Q: What does DD-r2SCAN give for Ge on Al's site next to Mg on Al's site in alpha-Al2O3 in R-3c (in its lowest form at each charge) (remark: the pair may not be bound; not checked against measurements)?
A: The relaxation volume of the defect with charge -2, electron chemical potential at the VBM is 17.0 Å^3, the defect relaxation volume in charge state -2 at EF = E_CBM is 1.0 Å^3, the dE_f/dε_∥ ((001) biaxial strain, tension positive, charge state -2, EF = E_VBM) is -743 meV/%, the strain sensitivity of the defect formation energy under [100] uniaxial tensile stress, signed minimum over orientations (q = -2, Fermi level at VBM) is -294 meV/% and the upper limit over orientations of the formation energy vs. tensile strain slope, uniaxial stress along [100], charge -2, Fermi energy at the valence band edge is -241 meV/%.

Task: estimate the DFT (r2SCAN) result for substitutional Mg on an Ga site near the amorphous HfO₂/amorphous InGa₃Zn₂O₈ interface (0.5 Å into the amorphous InGa3Zn2O8 from interface 2, at a site bonded to 4 O) (remark: one site in one model; a metastable level in HSE06; involves a charge at which the stack's own anions bond to each other; the same calculation in HSE06 missed its lab check).
Answer: +1/0 CTL referenced to the VBM of amorphous InGa₃Zn₂O₈ 0.67 eV

Q: What does r2SCAN + T-matrix and Boltzmann transport give for magnesium at an interstitial site in alpha-gallium oxide in R3̄c (charge +2, no free-carrier scattering, 1e20 defects/cm³, 300 K, relaxation-time approximation) (remark: this method missed its lab check on dopants that give free carriers; the defect's scattering is probably a little low)?
A: The phonon frequency at 50% cumulative lattice thermal conductivity is 2.3 THz and the phonon MFP Λ at κ_cum/κL = 50% is 71 nm.

Q: What does HSE06 ΔSCF on r2SCAN+rVV10 geometries give for an O atom (bonded to H and C, and to Hf of the surface; donating an H bond to F) of intact adsorbed MeOH on amorphous HfO₂ with 6.7 F atoms/nm² (coverage 0.84 per nm²) (remark: its lab check passed, but had no case like this; one small patch, and a learned potential made the glass; the surface is metastable, as it has a lower form; a bond of the surface opens)?
A: The BE(O 1s) relative to E_vac of the surface prior to adsorption (single-line experimental calibration) is 539.56 eV and the O 1s core-level shift with respect to the substrate line is 3.94 eV.

Q: What does optB88-vdW//rev-vdW-DF2 give for cyclo[C(CH2CH3)(Si)CHCHCHCH] adsorbed on Co/Si-terminated CoSi2(110) (remark: the same calculation in rev-vdW-DF2 missed its lab check)?
A: The ΔEf (vs. CH₄(g), SiH₄(g), H₂(g)) is 5.96 eV.

Task: estimate the r2SCAN+rVV10 result for 1L-MoSe₂ on polar 1L-In₂S₃ (α-In₂Se₃ type) (2×2 on √3×√3 cells, rotated by 30°, the polar layer strained to fit, the polar layer's dipole away from MoSe2, which lies on its sixfold side) (remark: not checked against measurements; rough, as the gap is nearly or fully closed).
Answer: voltage of the top-side vacuum with respect to the bottom-side vacuum -1.501 V

Q: What does ωB97X-D3(BJ) give for the transition state of the gas-phase protolysis Ni(CH2CHCH2)Cp + (CH3)3CNH2 → Ni((CH3)3CNH)Cp + CH3CHCH2 (triplet path)?
A: The r_H–C (forming bond) is 1.34 angstrom and the Mayer bond order of the developing hydrogen–carbon bond is 0.63.

Q: What does ωB97M-V//r2SCAN+rVV10 give for the reaction Al(tfac)2* + F* + Htfac(g) → Al(tfac)3* + HF(g) (tfac = trifluoroacetylacetonate) at the added Al atom (originally bonded to 5 F) on α-AlF3(01-12) with one added AlF3 unit (1.92 nm² cell) (remark: not checked against measurements; a state may be metastable)?
A: The energy of reaction for ligand uptake is -0.27 eV.

Task: estimate the HSE06 ΔSCF on r2SCAN geometries result for the gallium–selenium complex (Ga_{As}–Se_{As}) in zincblende gallium arsenide in F4̄3m (charge -1, atom: As with 4 Ga at 2.43 to 2.48 Å, 4.0 Å from the defect) (remark: such values missed their lab check; one k-point can split like atoms by about 0.3 eV).
Answer: ΔBE(As 3d) vs. defect-free bulk -0.39 eV

Task: estimate the r2SCAN on r2SCAN+rVV10 geometries result for the reaction Nb-O + H2S → Nb-SH + H-O of one molecule with one Nb-O bond in amorphous Nb2O5 (at the bond with the lowest transition state found) (remark: barely checked against measurements; a learned potential made the glass; probably about 0.2 eV too low, to judge by coupled cluster on molecules; the search is unsure in glasses with a metal; the molecule may have easier ways to react; the attacked bond doesn't fully break; a higher saddle may lie on the way).
Answer: reaction barrier measured from the molecule's most stable state beside the bond 0.23 eV

Task: estimate the HISS result for a threefold-coordinated N with a dangling bond (bonded to three Ga) near the HfO₂/GaN(0001) interface (1.3 Å into the GaN from interface 2, the N face, (000-1), of GaN against HfO2) (remark: one site in one model; shallow levels aren't counted).
Answer: equilibrium charge state with EF = E_VBM of GaN 0.00 e

Q: What does r2SCAN+rVV10 give for a chromium atom occupying a germanium lattice site in ordered GeSe₀.₂₅S₀.₇₅ in P1̄ (an ordered alloy, on the 2i site with 2 S + 1 Se neighbours at a mean 2.48 Å)?
A: The net atomic charge of Cr from Bader analysis, defect charge state +1 is 1.26 e, the net atomic charge of Cr from Bader analysis, defect charge state 0 is 1.14 e and the net atomic charge of Cr from Bader analysis, defect charge state -1 is 0.98 e.